formula, system, theory, remark, log10 of the pre-exponential factor for product desorption in s⁻¹ at 250 °C, "250 °C desorption rate constant of the gaseous product, as log10(k/s⁻¹)"
amorphous SiO2 with 4.1 OH/nm², "reaction O-H* + Si2H6 → O-SiH2(SiH3)* + H2, 1.45 nm² cell, gas at 10 Pa", transition-state theory on r2SCAN+rVV10, not checked against measurements; one patch of a glass that a learned potential made; the slab has a lower form, 12.0, 12.6